Calculations on AgMn₄S₈ (F4̄3m, cubic) with DFT-r2SCAN yield an electrons per atom (filled shells, Ag 4d) of 9.6, a band centre from the Fermi level (filled shells, Ag 4d) of -4.39 eV, an electrons per atom (filled shells, Mn 3d) of 5.2, a band centre from the Fermi level (filled shells, Mn 3d) of -3.99 eV, an electrons per atom (filled shells, S 3p) of 4.7 and a band centre from the Fermi level (filled shells, S 3p) of -3.71 eV.

With DFT-r2SCAN, we obtain for InGa14Al (Amm2) an electrons per atom (filled shells, Ga 4p) of 1.8, a band centre from the Fermi level (filled shells, Ga 4p) of -4.41 eV, an electrons per atom (filled shells, Al 3p) of 1.8 and a band centre from the Fermi level (filled shells, Al 3p) of -4.69 eV.